DFT results

crystal  system  method  result
gaseous Sc(NMe2)2(OH)  name: bis(dimethylamido)(hydroxo)scandium  ωB97M-V//ωB97X-D3(BJ)  change in the cation's energy on relaxing from the neutral's geometry -0.56 eV
gaseous W(CO)4(py)  name: tetracarbonyl(pyridine)tungsten  ωB97M-V//ωB97X-D3(BJ)  change in the cation's energy on relaxing from the neutral's geometry -0.26 eV; change in the anion's energy on relaxing from the neutral's geometry -0.30 eV
gaseous SbMe2(NHtBu)  name: (tert-butylamido)dimethylantimony  ωB97M-V//ωB97X-D3(BJ)  change in the cation's energy on relaxing from the neutral's geometry -0.79 eV